Task: estimate the r²SCAN+rVV10 result for the reaction 1/2 N2(g) → N(surface) on N adsorbed on clean Mo(211), coverage 1.0 nm⁻² (0.97 nm² supercell) (remark: this method missed its lab check; r2SCAN+rVV10's magnetism here may be an artefact).
Answer: average reaction energy from zero to this coverage -1.54 eV

Task: estimate the rev-vdW-DF2//r²SCAN+rVV10 result for the reaction Cl(g) → Cl(surface) on Cl-adsorbed In₀.₅Ga₀.₅As(110) (θ = 12.3 Cl/nm², initially adsorbate-free surface) (1.46 nm² supercell) (remark: r2SCAN+rVV10 missed its lab check on metals; a rebuilt layer, which a real surface needn't reach; the alloy is an ordered stand-in).
Answer: average reaction energy from zero to this coverage -2.95 eV

Q: What does r²SCAN+rVV10 give for the reaction Cl(surface) + HF(g) → F(surface) + HCl(g) on germanium (100)-(2×1) with a single chlorine on each dimer atom, after 1.6 Cl per nm² are replaced by fluorine (1.28 nm² supercell) (remark: this method missed its lab check on metals)?
A: The average reaction energy from zero to this coverage is 0.34 eV and the mean energy change of the reaction on going from 0.8 nm⁻² to this coverage is 0.34 eV.

Task: estimate the r²SCAN+rVV10 result for the reaction NH2(surface) + 1/2 F2(g) → F(surface) + 1/2 N2(g) + H2(g) on GaN(101̄0) terminated by one NH₂ per top Ga and one H per top N, after NH₂→F substitution of 4.1 per nm² (0.99 nm² supercell) (remark: not checked against measurements).
Answer: average reaction energy from zero to this coverage -2.68 eV

Q: What does RPBE//r²SCAN+rVV10 give for the reaction HCl(g) → HCl(surface, split or whole) on (1̄11) surface of hydroxylated monoclinic ZrO₂, 4.5 bridging OH groups per nm², following adsorption of 0.8 HCl per nm² (1.33 nm² supercell) (remark: not checked against measurements; a rebuilt layer, which a real surface needn't reach)?
A: The average reaction energy from zero to this coverage is -1.20 eV.

Task: estimate the r²SCAN+rVV10 result for the reaction N(g) → N(surface) on initially adsorbate-free CoSi₂(111) with an outermost Si-Co-Si trilayer, bearing 8.2 adsorbed N atoms per nm² (1.10 nm² supercell) (remark: not checked against measurements; a rebuilt layer, which a real surface needn't reach).
Answer: average reaction energy from zero to this coverage -5.93 eV

Q: What does rev-vdW-DF2//r²SCAN+rVV10 give for the reaction HF(g) → F(surface) + 1/2 H2(g) on initially bare Si(111), with adatoms and rest atoms (2×2), after adsorbing 1.3 F per nm² (1.53 nm² cell) (remark: r2SCAN+rVV10 missed its lab check on metals)?
A: The average reaction energy from zero to this coverage is -1.82 eV.

Q: What does r²SCAN+rVV10 give for the reaction O(surface) + 2 HCl(g) → 2 Cl(surface) + H2O(g) on (001) surface of monoclinic WO₃, bare at first, after ligand exchange of 1.8 O per nm² at a ratio of 2 Cl per O (1.08 nm² supercell) (remark: not checked against measurements)?
A: The average reaction energy from zero to this coverage is -0.64 eV and the mean energy change of the reaction on going from 0.9 nm⁻² to this coverage is -0.85 eV.

Q: What does HSE06//r²SCAN+rVV10 give for the reaction O(surface) + H2S(g) → S(surface) + H2O(g) on initially bare α-Al2O3(1-102), after replacing 0.8 O per nm² by S (1.22 nm² supercell) (remark: not checked against measurements)?
A: The average reaction energy from zero to this coverage is 0.56 eV.

Task: estimate the RPBE//r²SCAN+rVV10 result for the reaction 1/2 H2(g) → H(surface) on H adsorbed on clean Ru(101̄0), coverage 1.1 nm⁻² (0.92 nm² supercell) (remark: r2SCAN+rVV10 missed its lab check; r2SCAN+rVV10's magnetism here may be an artefact).
Answer: average reaction energy from zero to this coverage -0.42 eV

Task: estimate the RPBE//r²SCAN+rVV10 result for the reaction N(surface) + H2O(g) + 1/2 H2(g) → O(surface) + NH3(g) on initially bare ZrN(100) after substitution of 9.5 N/nm² by O (0.84 nm² supercell) (remark: not checked against measurements).
Answer: average reaction energy from zero to this coverage -0.11 eV and mean energy change of the reaction on going from 7.2 nm⁻² to this coverage -0.14 eV

Task: estimate the r²SCAN+rVV10 result for the reaction O(surface) + F2(g) → 2 F(surface) + 1/2 O2(g) on α-quartz SiO₂(0001) carrying 9.7 F/nm², where 4.2 O/nm² were each replaced by 2 F (1.44 nm² supercell) (remark: not checked against measurements).
Answer: average reaction energy from zero to this coverage -3.99 eV

Q: What does RPBE//r²SCAN+rVV10 give for the reaction 1/2 Cl2(g) → Cl(surface) on Cl adsorbed on clean Rh(111), coverage 5.4 nm⁻² (0.75 nm² supercell) (remark: r2SCAN+rVV10 missed its lab check; r2SCAN+rVV10's magnetism here may be an artefact)?
A: The average reaction energy from zero to this coverage is -1.55 eV and the mean energy change of the reaction on going from 4.0 nm⁻² to this coverage is -1.36 eV.

Q: What does rev-vdW-DF2//r²SCAN+rVV10 give for the reaction O(surface) + 2 HF(g) → 2 F(surface) + H2O(g) on hexagonal La₂O₃(0001) surface, bare to begin with, after 0.8 O per nm² were each replaced by 2 F (1.20 nm² supercell) (remark: not checked against measurements)?
A: The average reaction energy from zero to this coverage is -2.19 eV.

Q: What does rev-vdW-DF2//r²SCAN+rVV10 give for the reaction HF(g) → F(surface) + 1/2 H2(g) on initially bare cubic TaN(100), after adsorbing 7.8 F per nm² (0.77 nm² cell) (remark: not checked against measurements; r2SCAN+rVV10's magnetism here may be an artefact; the starting surface has a lower form)?
A: The average reaction energy from zero to this coverage is -1.75 eV.

Task: estimate the rev-vdW-DF2//r²SCAN+rVV10 result for the reaction N(g) → N(surface) on N adsorbed on clean Nb(110), coverage 13.0 nm⁻² (0.92 nm² supercell) (remark: r2SCAN+rVV10 missed its lab check; a rebuilt layer, which a real surface needn't reach).
Answer: average reaction energy from zero to this coverage -7.78 eV